Na$_3$AsSe$_3$ (space group R3c, No. 161), germanium atom occupying an arsenic lattice site, substitution level 1/4 by PBE0 (remark: doubtful) → calculated largest energy gap near the Fermi level 1.935 eV
scandium indium nitride (ScIn$_2$N$_3$) (space group Cc, No. 9) by HISS → calculated largest energy gap near the Fermi level 2.997 eV, calculated HOMO-LUMO gap 2.997 eV
B5P2AsSb2 (space group R3m), Sn substituting for Sb (site 2 of 2), 1 in 6 by DFT-HSE06 (remark: doubtful) → calculated largest energy gap near the Fermi level 0.548 eV, cell spin magnetic moment 0.000 μB, maximum spin magnetic moment on a single atom 0.000 μB
Sr$_2$FeAs$_2$O$_6$ (space group C2/m, No. 12), neutral strontium monovacancy, 33-atom supercell by DFT-HSE06 (remark: doubtful: the result may owe much to the strain of another method's geometry) → calculated largest energy gap near the Fermi level 1.365 eV, calculated HOMO-LUMO gap 0.472 eV